According to ωB97X-D3(BJ), gaseous POBr2 (name: dibromooxophosphorus) has a net atomic charge of phosphorus in the Hirshfeld scheme of 0.34 e, a net atomic charge of oxygen in the Hirshfeld scheme of -0.32 e, a q_Hirshfeld per Br atom of -0.01 e, an integrated spin density on the P atom (Hirshfeld partitioning) of 0.45, an integrated spin density on the O atom (Hirshfeld partitioning) of 0.21 and an unpaired spin population on each bromine from Hirshfeld analysis of 0.17.
According to DFT-PBEsol, Ruddlesden-Popper-type Sr4Ti3O10 ((001) film at +0.5% biaxial strain, space group Cmc21, the ideal Ruddlesden-Popper cell's axes a ≤ b) (remark: not checked against measurements; functionals disagree on whether it's polar; its symmetry isn't settled) has a mean Ti polar displacement along the a axis of 0.023 Å, an avg. Ti polar shift ∥ b of 0.023 Å and an average polar displacement of Ti along c of 0.000 Å.
According to DFT-r2SCAN, Cu on Ge's site in diamond-cubic Ge [Fd-3m] (in its lowest form at each charge) (remark: the spin is unsure) has a (-1/-2) double acceptor level above the valence band of 0.26 eV, a pressure coefficient of ε(-1/-2) − E_V of 14 meV/GPa and a linear pressure coefficient of E_CBM − ε(-1/-2) of 32 meV/GPa. In the lab, Ge (Fd-3m) shows a defect level above the valence band of 0.33 eV (for Cu, acceptor, second of three levels).
According to rev-vdW-DF2, CHNCH* dissociation to CHNC* + H* at the (111) surface of iridium has a stretched C-H bond length in the TS geometry (bond breaking) of 1.48 Å, an abs(ν_imag) at the TS, rigid slab of 715 cm^-1, a net QTAIM charge on the adsorbate in the transition state of -0.39 e and a ZPVE correction to the forward barrier height of -0.16 eV.
According to scalar-relativistic Hartree-Fock, an isolated system of one neutral tin atom and one neutral xenon atom (lowest state found, head-on (180° c.m. scattering), c.m. energies) (remark: not checked against measurements) has a distance of closest approach at 1 eV of 2.713 Å, a distance of closest approach at 3 eV of 2.366 Å, a distance of closest approach at 10 eV of 1.992 Å, a distance of closest approach at 30 eV of 1.654 Å, a distance of closest approach at 100 eV of 1.298 Å and a distance of closest approach at 300 eV of 1.019 Å.
According to DFT-PBEsol, the band of the Si-H stretch of SiH bonded to Ge and two Si (one mode per cell) at the reacting site after the step H* + H* → H2(g) (at two bonded surface atoms (Ge-H and Ge-H)) on Si(110) with an adlayer of H (slab model with a cell area of 1.3 nm²) (remark: the product may have lower forms) has an ω_harm of 2061 cm^-1.
According to LAK + Boltzmann transport with a constant mean free path, Au2PbP2 [Cmcm, #63] (relaxed using the r2SCAN functional, a the shortest axis and b the longest) (remark: the same calculation in r2SCAN missed its lab check) has a single-band carrier concentration at 295 K from the absolute value of the mean R_H of 7.16 ×10²² cm⁻³ and a 295 K Hall mobility per nm of MFP of 0.555 cm2/V·s.
According to LAK with a full core hole on r2SCAN geometries, an O atom (neighbours Ga at 1.86 Å (which has 4 O), Zn at 1.96 Å (4 O), In at 2.31 Å (6 O), In at 2.35 Å (5 O)) in a-InGaZnO4 (cooling rate 270 K/ps) (no defects, quench #3, broadening = 1 eV, energy calibrated to expt. ZnO peak) (remark: such values missed their lab check; a learned potential made the glass) has an oxygen K-edge XAS onset (0.25 Mb cross-section threshold) of 532.20 eV, a normalized first moment of the O K-edge XAS spectrum over 528–548 eV of 538.27 eV, a location of the 1st of 3 maxima in the O K-edge absorption cross-section of 535.5 eV, an O K-edge XAS peak position (peak 2 of 3) of 541.7 eV and an E_peak (O K-edge absorption, peak 3 of 3) of 546.0 eV.